intermetallic CoPt2Ni5 in Cmmm, same cell size and shape as CoFe2Ni5
functional: PBEsol+DMFT
largest persistent d-electron local moment in the paramagnet: 0.882 μ_B
largest instantaneous d-shell magnetic moment: 1.627 μ_B
mass enhancement factor: 1.800

intermetallic Nb8Ti in I4/mmm
functional: r2SCAN meta-GGA
density of states within about 0.2 eV of the Fermi energy: 1.488 states/eV per atom

strontium oxide (SrO2) in Pnma, (010) plane strained biaxially by +1.5%, remaining dimensions unchanged
functional: HSE06 hybrid DFT
theoretical minimum direct band gap: 4.758 eV

intermetallic Ni2Cu4Al in R3m, under biaxial strain of -1.6% in the (0001) plane
functional: GGA-PBEsol
density of states within about 0.2 eV of the Fermi energy: 0.623 states/eV per atom
maximum atom-resolved spin moment: 0.258 μ_B
energy relative to the unstrained structure: 6.435 meV atom⁻¹
average in-plane stress (tensile positive): -5.788 GPa

CuCaOTe in P4/nmm
functional: GGA-PBEsol
formation energy from the elements: -1.15 eV per atom

SnIBr2 in C2/m
functional: TASK
theoretical band gap: 2.82 eV

Sn3Te4 in R-3m
functional: DFT-LDA
remark: doubtful: it includes the strain energy of another functional's geometry
formation energy from the elements: -0.16 eV per atom

Ge2Sn4Se5Te in P3m1
functional: GGA-PBEsol
lattice constant a: 4.143 angstrom
lattice constant c: 20.48 angstrom
ρ: 6.233 g/cc
average nearest-neighbour interatomic distance: 2.868 angstrom

SnReSe4 in C2/m
functional: DFT-LDA
magnetization M: 0.11 μB per atom

tin bromide (SnBr2) in P-3m1
functional: rev-vdW-DF2
mean atomic volume: 34.0 A^3/atom

intermetallic Ti3Co2Cu in P-3m1
functional: EAM (force field)
mean atomic volume: 14.3 A^3/atom

Li5HF4 in R-3m, under biaxial strain of +4.5% in the (0001) plane
functional: r2SCAN meta-GGA
electron effective mass m*: 0.76 m_e

intermetallic FeIr8 in I4/mmm, under biaxial strain of +2% in the (001) plane
functional: HSE06 hybrid DFT
magnetization M: 0.16 μB per atom

intermetallic W2FePt9 in P4/mmm
functional: r2SCAN meta-GGA
mean atomic volume: 15.1 A^3/atom

manganese platinum nickel nitride (Mn2PtNiN) in P4/mmm, 10 GPa
functional: PBEsol+SOC
density of states within about 0.2 eV of the Fermi energy: 0.866 states/eV per atom
maximum atom-resolved spin moment: 3.038 μ_B
maximum absolute site-resolved orbital moment m_orb: 0.053 μ_B

CePt4In in F-43m, +2% biaxial strain in the (001) plane
functional: PET-OMat-S (machine-learned potential)
energy relative to the unstrained structure: 8.531 meV atom⁻¹
average in-plane stress (tensile positive): 3.488 GPa